formula  symmetry  method  formation energy [eV/atom]
WNiPt  Ama2  DFT-r2SCAN  -0.20
Al3BO6  P21/m  DFT-r2SCAN  -3.10